With DFT-PBEsol, we obtain for Li2CuBi in Fm-3m (at 16 GPa) a lowest optical-branch frequency at the BZ center (negative for an imaginary mode) of 113.8 1/cm.
Calculations on CaPbHf2O6 in P4/mmm with SevenNet-l3i5 (machine-learned potential) yield a lowest optical-branch frequency at the BZ center (negative for an imaginary mode) of -135.6 1/cm.
With PET-MAD-S 1.6 (machine-learned potential), we obtain for SnGeN2 in #122 a lowest optical-branch frequency at the BZ center (negative for an imaginary mode) of -249.6 1/cm.
With DFT-PBEsol, we obtain for a 2D sheet of AlCl3 a lowest optical-branch frequency at the BZ center (negative for an imaginary mode) of 110.7 1/cm.
With DFT-PBEsol, we obtain for Mg3CdN2I2 in Cmm2 a lowest optical-branch frequency at the BZ center (negative for an imaginary mode) of 62.90 1/cm.
Calculations on Ta4NbC5 in #166 with SevenNet-0 (machine-learned potential) yield a lowest optical-branch frequency at the BZ center (negative for an imaginary mode) of 69.58 1/cm.
Calculations on CaB2PtO6 in R-3 with PET-OMat-S (machine-learned potential) yield a lowest optical-branch frequency at the BZ center (negative for an imaginary mode) of 170.7 1/cm.
Calculations on B2 RuAl in Pm-3m (+1% biaxial strain in the (111) plane) with DFT-PBEsol yield a lowest optical-branch frequency at the BZ center (negative for an imaginary mode) of 306.4 1/cm.
Calculations on WRuAgAl in #216 with PET-OMAD-S (machine-learned potential) yield a lowest optical-branch frequency at the BZ center (negative for an imaginary mode) of 102.7 1/cm.
Calculations on NbMoRh6 in #187 with SevenNet-0 (machine-learned potential) yield a lowest optical-branch frequency at the BZ center (negative for an imaginary mode) of 34.30 1/cm.
With DFT-PBEsol, we obtain for Zn2AsBr in #156 a lowest optical-branch frequency at the BZ center (negative for an imaginary mode) of 33.07 1/cm.
Calculations on ScGa3N4 in Pm-3m (+1.5% biaxial strain in the (110) plane) with GFN1-xTB (tight binding) yield a lowest optical-branch frequency at the BZ center (negative for an imaginary mode) of 95.24 1/cm.